crystal	system	theory	remark	result
aniline adsorbed on Si0.5Ge0.5(100), with OH on each dimer's Si and H on its Ge, on alternate sides of the row	molecular adsorption, coverage 0.82 nm⁻²	rev-vdW-DF2//r2SCAN+rVV10	not checked against measurements; one random arrangement of the alloy	adsorption energy (negative if bound) -0.72 eV
CO<sub>2</sub> adsorbed on Rh(111) with an F precoverage of 11.9 nm⁻²	surface cell area 1.01 nm²	rev-vdW-DF2	this method missed its lab check on clean surfaces	adsorption energy (negative if bound) -0.38 eV
adsorbed HCHO on clean Pnma NiSi(010), with b the shortest cell edge	molecular adsorption, coverage 0.89 nm⁻²	RPBE	not checked against measurements; the thin slab distorts; the surface is metastable, as it has a lower form	adsorption energy (negative if bound) -1.82 eV
SiH2(NHtBu)2 adsorbed on bare Ge(100), with buckled dimers (p(2×2))	molecular adsorption, coverage 0.39 nm⁻²	HSE06-D3//r2SCAN+rVV10	the same calculation in r2SCAN+rVV10 missed its lab check	adsorption energy (negative if bound) -1.58 eV
EtSH adsorbed on Si(100)-(2×1), with one NH2 and one H on each dimer, and every NH2 on the same side of the row	molecular adsorption, coverage 0.85 nm⁻²	rev-vdW-DF2//r2SCAN+rVV10	not checked against measurements	adsorption energy (negative if bound) -0.38 eV
AlH<sub>2</sub>F on the mixed aluminum/cobalt-terminated CoAl (110) surface	-	RPBE//rev-vdW-DF2	the same calculation in rev-vdW-DF2 missed its lab check	adsorption energy (negative if bound) -2.94 eV; formation energy (against Al(s), HF(g) and H2(g)) -3.35 eV
CH4 adsorbed on hydroxylated bixbyite In2O3(111), with 3.4 bridging OH per nm²	coverage 0.56 per nm², intact	r2SCAN+rVV10	not checked against measurements	adsorption energy (negative if bound) -0.29 eV
atomic S adsorbed on fluorinated α-Al2O3(0001), with 15.3 bridging F per nm²	adsorbate surface density 0.73 × 10¹⁸ m⁻²	ωB97M-V//r2SCAN+rVV10	not checked against measurements	adsorption energy (negative if bound) -0.12 eV
adsorbed H<sub>2</sub> on an unsupported MoS<sub>2</sub> monolayer	molecular adsorption, coverage 0.72 nm⁻²	RPBE-D3//r2SCAN+rVV10	not checked against measurements	adsorption energy (negative if bound) -0.06 eV
GeH<sub>4</sub> adsorbed on bare bixbyite-structured Y<sub>2</sub>O<sub>3</sub>(111)	molecular adsorption, coverage 0.52 nm⁻²	RPBE-D3//r2SCAN+rVV10	not checked against measurements	adsorption energy (negative if bound) -0.42 eV
TiCl<sub>4</sub> adsorbed on GaN(0001), F-terminated at θ = 3/4 with respect to top Ga	molecular adsorption, coverage 0.95 nm⁻²	r2SCAN+rVV10	not checked against measurements; partly dissociated, with a bond stretched by over 18%; the slab has an unscreened polarization field; a bond of the surface opens	adsorption energy (negative if bound) -2.43 eV
Co(acac)3 adsorbed on Si-terminated CoSi2(111)	acac: acetylacetonate	RPBE//rev-vdW-DF2	the same calculation in rev-vdW-DF2 missed its lab check	adsorption energy (negative if bound) 1.53 eV; formation energy (against Co(s), CH4(g), H2O(g) and H2(g)) 20.68 eV